DFT results

Ba₃RhC₄ in C2/m was studied in r2SCAN, where its mean Bader effective charge QB of Ba equals 1.31 e, its mean Bader effective charge QB of Rh equals -0.55 e and its mean Bader effective charge QB of C equals -0.85 e.
Within r²SCAN+rVV10, ZnSnBiSb in R3m is found to have a bulk elastic modulus of 44 GPa.
C32H28Cl4CuN6O2 in P-1 was studied in r²SCAN+rVV10, where its nearest-neighbour bond length d(H–C) equals 1.08 angstrom, its shortest N–N distance equals 1.31 angstrom, its nearest-neighbour bond length d(N–C) equals 1.35 angstrom, its nearest-neighbour bond length d(C–O) equals 1.36 angstrom, its shortest C–C distance equals 1.37 angstrom and its nearest-neighbour bond length d(C–Cl) equals 1.74 angstrom.
Ti₄CN₃ in R3̄m was studied in r2SCAN (remark: metallic, and in good metals electrons carry most of the heat), where its electronic contribution to the thermal conductivity at room temperature (Wiedemann–Franz law) equals 40 W/(m K), its bulk-to-shear modulus ratio equals 1.40, its longitudinal sound velocity equals 10.3 km s⁻¹, its transverse speed of sound equals 6.23 km s⁻¹, its average elastic wave velocity vm equals 6.89 km s⁻¹, its Debye temperature θD equals 964 K and its κL,min equals 2.8 W/(m K).
Within r2SCAN, Ac₅O₄(SeO₃)₂Cl₃ in C2/m is found to have a cell volume per atom of 19 Å3/atom.
Within r2SCAN, AgPd₂Se₄ in Fd3̄m is found to have a number of electrons in occupied 4d states per Ag atom of 9.7, a mean energy of the filled silver 4d states measured from the Fermi level of -4.38 eV, a number of electrons in occupied 4d states per Pd atom of 8.8, a mean energy of the filled palladium 4d states measured from the Fermi level of -3.99 eV, a number of electrons in occupied 4p states per Se atom of 4.4 and a mean energy of the filled selenium 4p states measured from the Fermi level of -3.68 eV.
Within r2SCAN, FeNi3 in C2/m is found to have an elastic constant C44 of 112 GPa, an elastic constant C55 of 101 GPa, an elastic constant C66 of 56.7 GPa, an elastic constant C15 of 14.7 GPa, an elastic constant C25 of 33.3 GPa and an elastic constant C35 of -46.6 GPa.
Ti₃Mo₃Sb₂ in R32 was studied in r2SCAN, where its lightness (L*) equals 81, its CIELAB a* equals -1, its b* value equals 0.00 and its C* equals 1.